First-principles data

According to r²SCAN, an O atom (bonded to 2 In, 1 Ga and 1 Zn; 2.60 Å from the defect) at interstitial H (charge -1; as H on metal; nearest metals Zn at 1.6 Å, Ga at 1.8 Å, In at 2.8 Å, In at 3.1 Å and In at 3.3 Å) in amorphous In-Ga-Zn-O (In:Ga:Zn = 2:1:2) (remark: not checked against measurements; a learned potential made the glass; usually not the lowest form at this charge; without the cell's charged background, about 0.2 eV higher per unit of positive charge; with the core hole its sign may differ) has an initial-state O 1s core-level binding energy shift relative to the O average in the defect-free film of 0.19 eV and an O 1s BE shift (initial state only, same atom, defective minus pristine) of -0.23 eV.
At the r²SCAN level, an O atom (neighbours Zn at 1.90 Å (which has 4 O), Zn at 1.97 Å (4 O), Zn at 1.99 Å (4 O), In at 2.17 Å (5 O); 2.78 Å from the defect) at an O vacancy holding one H (charge -1; as H on metal; the missing O was bonded to 1 In, 1 Ga and 1 Zn; nearest metals Zn at 1.7 Å, Ga at 1.7 Å, In at 2.3 Å, In at 2.8 Å and Zn at 3.2 Å) in amorphous In-Ga-Zn oxide (In:Ga:Zn = 2:1:3) (remark: not checked against measurements; a learned potential made the glass; it may ionize in a larger cell; metals trap two of the electrons, and in HSE06 such forms are almost never as stable as charge +1; without the cell's charged background, about 0.2 eV higher per unit of positive charge; with the core hole its sign may differ) shows an initial-state O 1s core-level binding energy shift relative to the O average in the defect-free film of -0.38 eV and an O 1s BE shift (initial state only, same atom, defective minus pristine) of -0.44 eV.
At the r²SCAN level, an O atom (bonded to 4 In; 3.67 Å from the defect) at an O vacancy holding two H (charge +2; as one H on metal and a hydroxyl; the missing O was bonded to 2 In and 2 Ga; nearest metals Ga at 1.8 Å, In at 2.4 Å, Ga at 2.4 Å, In at 2.4 Å and Ga at 3.4 Å) in amorphous In-Ga-O with In:Ga = 3:1 (remark: not checked against measurements; a learned potential made the glass; without the cell's charged background, about 0.2 eV higher per unit of positive charge; with the core hole its sign may differ) shows an initial-state O 1s core-level binding energy shift relative to the O average in the defect-free film of 0.01 eV and an O 1s BE shift (initial state only, same atom, defective minus pristine) of 0.13 eV.
At the r²SCAN level, an O atom (bonded to 4 Zn; 2.90 Å from the defect) at an O vacancy with one H 2.1 Å away (charge -1; as H on metal; the missing O was bonded to 2 In and 2 Zn; the metals nearest to the vacant site are In at 1.4 Å, Zn at 2.2 Å, Zn at 2.6 Å, Zn at 2.7 Å and In at 2.7 Å) in amorphous In-Ga-Zn-O (In:Ga:Zn = 5:1:6) (remark: not checked against measurements; a learned potential made the glass; the structure isn't a minimum in HSE06; it may ionize in a larger cell; metals trap two of the electrons, and in HSE06 such forms are almost never as stable as charge +1; without the cell's charged background, about 0.2 eV higher per unit of positive charge; with the core hole its sign may differ) shows an initial-state O 1s core-level binding energy shift relative to the O average in the defect-free film of 0.17 eV and an O 1s BE shift (initial state only, same atom, defective minus pristine) of 0.08 eV.
At the r²SCAN level, an O atom (bonded to 1 In and 2 Ga; 3.10 Å from the defect) at an O vacancy (charge +2; the missing O was bonded to 3 Ga; nearest metals Ga at 2.2 Å, Ga at 2.2 Å, Ga at 2.8 Å, Ga at 2.9 Å and Ga at 3.5 Å) in amorphous In-Ga-O with In:Ga = 1:1 (remark: not checked against measurements; a learned potential made the glass; without the cell's charged background, about 0.2 eV higher per unit of positive charge; with the core hole its sign may differ) shows an initial-state O 1s core-level binding energy shift relative to the O average in the defect-free film of 0.50 eV and an O 1s BE shift (initial state only, same atom, defective minus pristine) of 0.42 eV.
At the r²SCAN level, an O atom (bonded to 3 In and 1 Zn; 3.38 Å from the defect) at an O vacancy (charge +2; the missing O was bonded to 4 In and 1 Zn; nearest metals In at 2.3 Å, In at 2.3 Å, Zn at 2.4 Å, In at 2.4 Å and In at 2.5 Å) in amorphous In-Zn oxide (In:Zn = 2:1) (remark: not checked against measurements; a learned potential made the glass; without the cell's charged background, about 0.2 eV higher per unit of positive charge; with the core hole its sign may differ) shows an initial-state O 1s core-level binding energy shift relative to the O average in the defect-free film of 0.17 eV and an O 1s BE shift (initial state only, same atom, defective minus pristine) of -0.17 eV.
According to r²SCAN, an O atom (bonded to 2 In and 2 Zn; 3.76 Å from the defect) at interstitial H (charge -1; as a hydroxyl; nearest metals Zn at 2.4 Å, In at 2.6 Å, In at 2.6 Å, In at 2.7 Å and In at 2.9 Å) in amorphous In-Zn-O with In:Zn = 5:1 (remark: not checked against measurements; a learned potential made the glass; metals trap two of the electrons, and in HSE06 such forms are almost never as stable as charge +1; includes a lasting rearrangement of the glass; without the cell's charged background, about 0.2 eV higher per unit of positive charge; with the core hole its sign may differ) has an initial-state O 1s core-level binding energy shift relative to the O average in the defect-free film of -0.11 eV and an O 1s BE shift (initial state only, same atom, defective minus pristine) of 0.15 eV.
According to r²SCAN, an O atom (bonded to 4 In; 2.46 Å from the defect) at interstitial H (charge -1; as a hydroxyl; nearest metals Ga at 2.4 Å, In at 2.7 Å, In at 2.7 Å, In at 2.9 Å and In at 3.1 Å) in amorphous In-Ga-Zn-O (In:Ga:Zn = 4:1:1) (remark: not checked against measurements; a learned potential made the glass; metals trap two of the electrons, and in HSE06 such forms are almost never as stable as charge +1; includes a lasting rearrangement of the glass; without the cell's charged background, about 0.2 eV higher per unit of positive charge; with the core hole its sign may differ) has an initial-state O 1s core-level binding energy shift relative to the O average in the defect-free film of 0.47 eV and an O 1s BE shift (initial state only, same atom, defective minus pristine) of 0.38 eV.